{"formula": "gamma-HMnO2", "sg": "P21/c", "case": "neutral H vacancy, 32-atom cell, from the pure elements", "xc": "r2SCAN+rVV10", "remark": "doubtful: it includes the strain energy of another functional's geometry", "defect formation enthalpy ΔH_f [eV]": 1.6}
{"formula": "orthorhombic TiTa2Si6", "sg": "C222", "case": "(001) facet, 6.6 Å film", "xc": "PBEsol", "mean nearest-neighbour (NN) spacing [Å]": 2.568, "geometric slab thickness excluding atomic radii [Å]": 4.442, "shortest nearest-neighbor distance [Å]": 2.539}
{"formula": "rhombohedral Li2NbBiO6", "sg": "R-3", "case": "(11-20) facet, 7.8 Å film", "xc": "PBEsol", "EA [eV]": 5.9}
{"formula": "trigonal Ga2AlP2As", "sg": "P3m1", "case": "neutral P vacancy (V_P) (next to 1 Al and 3 Ga), 24-atom cell, from the pure elements", "xc": "PBE", "remark": "doubtful: it includes the strain energy of another functional's geometry", "defect formation enthalpy ΔH_f [eV]": 2.9}